[r2SCAN+rVV10] Y₆ScInN₈ [C2/m, no. 12]: hole mass (harmonic mean over directions) = 0.555 m_e
[r2SCAN] VCoSi [F-43m, no. 216], -3% biaxial strain in the (001) plane, other dimensions held: hole mass (harmonic mean over directions) = 0.653 m_e
[PBE] VF2 [P42/mnm], -0.5% biaxial strain in the (001) plane: hole mass (harmonic mean over directions) = 3.314 m_e, largest spin moment on one atom = 2.698 μB, energy relative to the unstrained cell = 0.446 meV/atom, mean in-plane stress, positive in tension = -0.691 GPa
[PBE] InGaAlN3 [Imm2], +3.6% biaxial strain in the (001) plane, other dimensions held: hole mass (harmonic mean over directions) = 0.277 m_e, energy relative to the unstrained cell = 33.17 meV/atom, mean in-plane stress, positive in tension = 10.70 GPa